Si: silicon with 2 N and 1 H added, in charge state +1, structure 0f6416 / PBEsol / ΔE vs. initial structure -0.96 eV